Simulation summary

GeSr₃Te₄ (No. 31); r2SCAN+rVV10; elastic constant C11: 90.1 GPa; elastic constant C12: 8.8 GPa; elastic constant C13: 8.8 GPa; elastic constant C22: 80.7 GPa; elastic constant C23: 8.9 GPa; elastic constant C33: 80.6 GPa
O₈Ti₃V (No. 21); r2SCAN+U; calculated bandgap energy: 1.26 eV